At the DFT-PBEsol level, tetragonal Ta₈Ni (space group I4/mmm, #139) shows a bulk modulus B of 209 GPa.